Calculated properties

r2SCAN ΔSCF on r2SCAN+rVV10 geometries predicts that a surface Ta atom (bonded to H and 3 N; level with the adsorbate-free surface's top heavy atom; one of 2 alike) beside reacted EtSH (split into C2H5 (on Ta), S (on Ta) and H (on Ta)) on bare θ-TaN(0001), ending in Ta (adsorbate coverage of 1.12 per nm²) (remark: its lab check passed, but had no case like this; the surface is metastable, as it has a lower form; other products may be lower) has a XPS chemical shift of Ta 4f7/2 from the substrate component of -0.81 eV, a Ta 4f7/2 core-level shift excluding final-state screening, relative to the same line of the substrate of -0.38 eV and a ΔBE_final(Ta 4f7/2) vs. substrate peak of -0.43 eV. HSE06 predicts that P on Si's site near the interface of nitrided SiO2 on the polar faces of 4H-SiC (3.3 Å from interface 1 into the 4H-SiC, Si-face (0001) 4H-SiC in contact with nitrided SiO2) (remark: one site in one model; a metastable level; this method missed its lab check) has a 0/-1 trap level above the valence band edge of 4H-SiC of 2.95 eV. RPBE//r2SCAN+rVV10 gives the etch step (*O)3Si(OH) + H2O(g) → (*O)2Si(OH)2 + *OH (H2O breaking the Si-O back bond, with a neighbouring group of the surface as the proton's relay) on SiO2 (amorphous, free surface OH: 1.4 nm⁻²) (scission of the 1.64 Å bond at the Si with starting Si-O bonds of 1.62, 1.64, 1.64 and 1.66 Å, in-plane cell area 1.45 nm²) (remark: not checked against measurements; one patch of a glass that a learned potential made; one site of one small amorphous model; the surface is metastable, as it has a lower form) an adsorption energy E_ads before reaction (negative = exothermic) of -0.56 eV and a reaction energy E_rxn of product formation at the best site located, referenced to infinitely separated reactants of -1.23 eV. r2SCAN on r2SCAN+rVV10 geometries predicts that a C atom (bonded to H, 2 C and Mo; C-C 1.40 to 1.42 Å, C-Mo 2.35 Å; one of 6 alike) of intact adsorbed Mo(C6H6)2 on uncovered (0001) face of cobalt (adsorbate coverage of 1.19 per nm²) (remark: partly dissociated, with a bond stretched by over 18%) has a ground-state partial charge on C from Bader analysis of -0.17 e, a Bader charge on core-ionised C, counting the hole's positive charge of -1.30 e, a Bader electrons gained by the adsorbate upon core-hole creation (overestimates the charge transfer) of 0.88 and a max–min spread in initial-state C 1s chemical shifts among like atoms of 0.15 eV.